Simulation summary

When vacancy-assisted Bi migration in TiB2 (P6/mmm, No. 191) (on Ti's site, paired with a vacancy of Ti) is calculated with RPBE on r²SCAN geometries (remark: not checked against measurements; an upper bound; activation energies built on it missed their lab check), the migration barrier (within the (001) plane) is 5.39 eV, the upper bound on the migration barrier (in all three dimensions) is 8.30 eV and the top of the highest hop in which the guest moves (above the lowest guest-vacancy pair) is 1.05 eV.
We ran RPBE on r²SCAN geometries on vacancy-assisted Bi migration in NiSi (Pnma, No. 62) (on Si's site, paired with a vacancy of Si, axes b < a < c) (remark: not checked against measurements; activation energies built on it missed their lab check) and found that its migration barrier (along [010]) is 1.37 eV, its upper bound on the migration barrier (in all three dimensions) is 1.79 eV and its top of the highest hop in which the guest moves (above the lowest guest-vacancy pair) is 0.48 eV.
We ran r²SCAN on vacancy-assisted Be migration in Rh (Fm-3m, No. 225) (on Rh's site, paired with a vacancy of Rh) (remark: not checked against measurements) and found that its migration barrier (in all three dimensions) is 1.17 eV, its top of the highest hop in which the guest moves (above the lowest guest-vacancy pair) is 0.41 eV and its solute-vacancy binding energy (positive if they attract) is -0.01 eV.
We ran HSE06 on Sn migration by the interstitial mechanism in BN (F-43m) (path: the lowest for long-range travel, charge +2) (remark: not checked against measurements) and found that its migration barrier is 7.14 eV.
We ran RPBE on r²SCAN geometries on diffusion of interstitial Fe in Pd2Si (P-62m, No. 189) (remark: not checked against measurements; the whole cell distorts, so it may depend on the cell's size) and found that its migration barrier (in all three dimensions) is 1.85 eV and its solution energy at the highest saddle (against bulk Fe) is 2.63 eV.
We ran PBEsol on r²SCAN geometries on diffusion of interstitial Li in RhSi (Pnma, No. 62) (axes b < a < c) (remark: not checked against measurements) and found that its migration barrier (along [010]) is 1.32 eV, its migration barrier (within the (100) plane) is 1.48 eV, its migration barrier (in all three dimensions) is 2.21 eV and its solution energy at the highest saddle (against bulk Li) is 2.34 eV.
We ran RPBE on r²SCAN geometries on vacancy-assisted Ir migration in WSi2 (I4/mmm, No. 139) (starting from Ir on Si's site and a vacancy of Si, whose lowest pair has Ir moved to W's site) (remark: not checked against measurements; an upper bound; sensitive to the numerical settings; activation energies built on it missed their lab check) and found that its migration barrier (within the (001) plane) is 0.97 eV, its upper bound on the migration barrier (in all three dimensions) is 3.15 eV and its top of the highest hop in which the guest moves (above the lowest guest-vacancy pair) is 0.53 eV.
We ran RPBE on r²SCAN geometries on diffusion of interstitial Nb in RuSi (Pm-3m, No. 221) (remark: not checked against measurements; a lower path may be missing) and found that its migration barrier (within the (100) plane) is 2.19 eV, its migration barrier (in all three dimensions) is 2.21 eV, its solution energy at the highest saddle (against bulk Nb) is 8.58 eV and its migration barrier as a true interstitial, never resting on a host atom's site is 1.17 eV.